- LiFe2Ru6Al3 (space group Immm): r²SCAN bulk modulus 206 GPa
- Mg2NbO2F3 (space group Pmn21): r²SCAN bulk modulus 79 GPa
- Sr3Fe2TeO9 (space group P-3m1, no. 164): r2SCAN+U bulk modulus 151 GPa
- Hf(CN2)2 (space group Pbcn, no. 60): r²SCAN bulk modulus 57 GPa
- pyrite-type ZnSe2: r2SCAN+rVV10 bulk modulus 70 GPa
- Ti5C4H (space group P3m1, no. 156): r²SCAN bulk modulus 217 GPa
- GaGeAsSe (space group P63mc, no. 186): r2SCAN+rVV10 bulk modulus 34 GPa
- RbNiO2 (space group C2/m, no. 12): r2SCAN+U bulk modulus 38 GPa
- Rb5AlO4 (space group Pbca, no. 61): r²SCAN bulk modulus 27 GPa
- Be3GePN5 (space group P21): r²SCAN bulk modulus 219 GPa
- CsNaGd2S4 (space group R-3m, no. 166): r2SCAN+rVV10 bulk modulus 48 GPa
- Na5Ca2N (space group R-3m, no. 166): r2SCAN+rVV10 bulk modulus 16 GPa
- Sr3PbSeS3 (space group P4/mmm, no. 123): r2SCAN+rVV10 bulk modulus 53 GPa
- HgGeSe3 (space group P2221, no. 17): r2SCAN+rVV10 bulk modulus 31 GPa
- Ca2Y3In3Te8 (space group R-3m, no. 166): r²SCAN bulk modulus 35 GPa
- AgCuCdSiTe4 (space group I-4, no. 82): r2SCAN+rVV10 bulk modulus 52 GPa